Calculated properties

formula  system  method  ground-state partial charge on Mo from Bader analysis [e]  q_Bader(Mo) with the core hole (hole charge included) [e]
Mo(110)-(2×1)-O (θ = 1/2, 3-fold hollow sites)  surface Mo atom (bonded to O and 10 Mo, and to F of the adsorbate; 1.1 Å below the adsorbate-free surface's top heavy atom) beside intact adsorbed BF3, coverage = 0.89/nm2  r²SCAN on r²SCAN+rVV10 geometries  0.43  0.00